titanium monosilicide (Pnma), B interstitial migration
functional: RPBE on rescaled r2SCAN geometries
remark: not checked against measurements
migration energy Em along [010] excluding zero-point energy: 1.67 eV
energy barrier for [010] diffusion with zero-point vibrational energy from r2SCAN: 1.65 eV